In7P4As2Sb [Cm], neutral In vacancy (site 6 of 7), 42-atom cell by r2SCAN → average nearest-neighbor outward relaxation at the defect site -0.195 Å, largest atomic shift in the host crystal 0.472 Å
In4Ga2N5As [P1], point defect Ga(In)^0 (site 1 of 4), 24-site supercell by r2SCAN → average nearest-neighbor outward relaxation at the defect site -0.136 Å, largest atomic shift in the host crystal 0.148 Å
TiW2Al5 [P4/mmm], point defect Al(Ti)^0, 32-site supercell by r2SCAN → average nearest-neighbor outward relaxation at the defect site -0.040 Å, largest atomic shift in the host crystal 0.154 Å
Mg4Pd3Au [R-3m], point defect V(Pd)^0 (site 2 of 2), 32-site supercell by r2SCAN → average nearest-neighbor outward relaxation at the defect site -0.032 Å, largest atomic shift in the host crystal 0.051 Å
BaPbHf2O6 [Amm2], neutral O vacancy (2-fold site), 30-atom cell by HSE06 → average nearest-neighbor outward relaxation at the defect site 0.061 Å, largest atomic shift in the host crystal 0.819 Å
CsAsH2 [Cm], point defect V(Cs)^0, 48-site supercell by PBEsol → average nearest-neighbor outward relaxation at the defect site -0.110 Å, largest atomic shift in the host crystal 0.603 Å
In4AlP2As3 [P1], point defect V(In)^0 (site 2 of 4), 30-site supercell by r2SCAN → average nearest-neighbor outward relaxation at the defect site -0.129 Å, largest atomic shift in the host crystal 0.256 Å
V2WMoTe8 [P3m1], point defect Va(Mo)^0, 48-site supercell by r²SCAN+rVV10 → average nearest-neighbor outward relaxation at the defect site -0.047 Å, largest atomic shift in the host crystal 0.068 Å
LiCuIn2Se4 [I-42m], neutral Se vacancy, 32-atom cell by r2SCAN → average nearest-neighbor outward relaxation at the defect site -0.029 Å, largest atomic shift in the host crystal 0.572 Å
Mg3Cd3Zn2O8 [Amm2], point defect V(Zn)^0, 32-site supercell by r2SCAN → average nearest-neighbor outward relaxation at the defect site 0.202 Å, largest atomic shift in the host crystal 0.246 Å
La2Pt3Zn4In [P-4m2], point defect In(La)^0, 30-site supercell by r2SCAN → average nearest-neighbor outward relaxation at the defect site -0.018 Å, largest atomic shift in the host crystal 0.129 Å
IrRh7 [Fm-3m], point defect V(Rh)^0 (next to 2 Ir and 10 Rh), 32-site supercell by r2SCAN → average nearest-neighbor outward relaxation at the defect site -0.017 Å, largest atomic shift in the host crystal 0.024 Å
Ba2ZnGa4Ge3 [P-4m2], point defect Zn(Ga)^0 (site 3 of 3), 30-site supercell by r2SCAN → average nearest-neighbor outward relaxation at the defect site -0.031 Å, largest atomic shift in the host crystal 0.072 Å
MnFe2CoNi8 [P4/mmm], point defect V(Fe)^0, 48-site supercell by r2SCAN → average nearest-neighbor outward relaxation at the defect site -0.032 Å, largest atomic shift in the host crystal 0.045 Å
GdMn4Cu3O12 [Im-3], point defect Cu(Mn)^0, 40-site supercell by PBEsol → average nearest-neighbor outward relaxation at the defect site 0.083 Å, largest atomic shift in the host crystal 0.084 Å
Mg2NiAg [Fm-3m], point defect V(Ni)^0, 32-site supercell by r2SCAN → average nearest-neighbor outward relaxation at the defect site 0.009 Å, largest atomic shift in the host crystal 0.052 Å